trigonal Co3Ga2Mn (space group P-3m1, No. 164), neutral gallium vacancy defect (site 3 of 3), 36-atom cell
functional: r2SCAN
remark: doubtful
DOS within ~0.4 eV of E_F: 0.547 states/eV per atom
degree of spin polarisation around E_F: 19.25 %
total spin magnetic moment of the cell: 28.15 μ_B
maximum site-projected spin moment: 3.392 μ_B

orthorhombic FeGeMn (space group Pmmn, No. 59)
functional: r2SCAN
DOS within ~0.4 eV of E_F: 0.475 states/eV per atom
degree of spin polarisation around E_F: -32.93 %
maximum site-projected spin moment: 3.360 μ_B